Computed values

Calculations on hcp Ru (10-12)[1-210] symmetric tilt grain boundary containing P (1 solute atom per 0.69 nm²) with r2SCAN (remark: not checked against measurements) yield a surface segregation energy from a substitutional site in bulk Ru, solute left at its as-cleaved site (negative if bound) of -1.66 eV.